When B on Al's site next to interstitial N in wurtzite AlN in P63mc (charge +2, spin 1/2, about Cs symmetry, nucleus: N with 1 B at 1.47 Å and 3 Al at 1.91 to 2.05 Å, 2.38 Å from the atom with the most spin, mean of 2 alike) is calculated with DD-PBE0 on HSE06 geometries, the ¹⁴N isotropic hyperfine coupling constant is 5.60 MHz, the ¹⁴N dipolar HFCC A_dip (A∥ = A_iso + 2A_dip) is 1.73 MHz, the CQ(¹⁴N) is -1.49 MHz and the integrated spin magnetization in the atom's Voronoi volume is 0.029 electrons.
We ran PBEsol on HSE06 geometries on Zn on B's site in zinc-blende BN (charge 0, spin 1/2, about C3v symmetry, nucleus: N with 4 B at 1.56 to 1.57 Å, 2.38 Å from the atom with the most spin, mean of 3 alike) and found that its ¹⁴N isotropic hyperfine coupling constant is 3.19 MHz, its ¹⁴N dipolar HFCC A_dip (A∥ = A_iso + 2A_dip) is 2.74 MHz, its CQ(¹⁴N) is 0.27 MHz and its integrated spin magnetization in the atom's Voronoi volume is 0.043 electrons.